compound; space group; theory; result; measured
monoclinic zirconium tetraiodide (ZrI4); P2/c; r2SCAN+rVV10; E_form -1.06 eV/atom; ZrI4 (phase not stated): formation enthalpy = -115.1 kcal/mol, or -0.9982 eV/atom (single crystal, 298.15 K)
monoclinic BiLaCaSrO6; Pc; r2SCAN; cell volume per atom 14.9 Å³/atom; -